First-principles data

Calculations on Ga2InMn9 (P-62m) with r2SCAN meta-GGA yield a density of states within about 0.4 eV of the Fermi energy of 1.030 states/eV per atom, a spin polarisation of the electronic states near the Fermi level of 26.45 % and a largest atomic spin magnetic moment of 2.985 μ_B.
With DFT (PBEsol), we obtain for AlY2ScO6 (11-20) (P-6m2) (7.1 Å thick layer) (remark: doubtful: it includes the strain energy of another functional's geometry) a surface energy of 1.13 J/m^2.
Calculations on a sheet of NbWTe3S with r2SCAN+rVV10 (remark: doubtful: it includes the strain energy of another functional's geometry) yield a heat of formation of -0.38 eV atom⁻¹.
Calculations on Bi2La (110) (Cmce) (6.9 Å thick layer) with vdW-DF-cx (remark: doubtful) yield a density of states within about 0.2 eV of the Fermi energy of 0.380 states/eV per atom.
Calculations on the neutral nitrogen vacancy (V_N) (site 2 of 8) in GeSi2N4 (Pm) (28-site supercell, all Δμ = 0 relative to the elemental phases) with SCAN (remark: doubtful: it includes the strain energy of another functional's geometry) yield a ΔEf of 4.02 eV.
With revPBE+D3(BJ), we obtain for a sheet of gamma-gallium monoselenide (2 layers thick) a valence band maximum below the vacuum level of 5.44 eV. Experiment gives GaSe (phase not stated) an ionisation energy of 5.4 eV.
With DFT (PBE), we obtain for CdLi4P2 (11-20) (R-3m) (10.9 Å thick layer) a nearest-neighbor distance averaged over all atoms of 2.449 Å and a slab thickness between the outermost nuclei of 8.867 Å.
With DFT-LDA, we obtain for K4Cs (C2/m) a D(EF) of 0.868 states/eV per atom.
With DFT (PBE), we obtain for Hf4CP4 (100) (I4/mmm) (6.8 Å thick layer) a workfunction of 4.31 eV.
With DFT (PBE), we obtain for the (001) surface of Ni3Sn2 (Pnma) (4.1 Å film) a surface energy of 1.08 J/m^2.
With PBE+D3(BJ), we obtain for a neutral gallium interstitial (Ga_i) in Ga4Te2SeS (P3m1) (32 atoms/cell) a largest host-atom relaxation distance of 0.267 Å.
With HSE06@PBE, we obtain for α-quartz silicon(IV) oxide (0001) (9.1 Å thick layer) a calculated band-gap energy of 5.65 eV. In experiments on bulk SiO2 (quartz, P3121), the band gap is 9.0 eV (approximate).
With DFT-LDA, we obtain for Pb2Pd (101) (I4/mcm) (4.4 Å thick layer) a density of states within about 0.2 eV of the Fermi energy of 0.453 states/eV per atom.
Calculations on a sheet of HfSSe (P2/m) (3 layers thick) with PET-OMAD-S+D3(BJ) (machine-learned potential) yield a cleavage energy Ecl of 0.73 J/m^2.
With r2SCAN meta-GGA, we obtain for a neutral tantalum-on-titanium antisite defect (Ta_Ti) in TaTiSi4 (F222) (36 atoms/cell) a density of states within about 0.4 eV of the Fermi energy of 0.275 states/eV per atom.
With DFT (PBEsol), we obtain for Ru2Si (001) (Pnma) (11.1 Å thick layer) a surface energy of 2.70 J/m^2.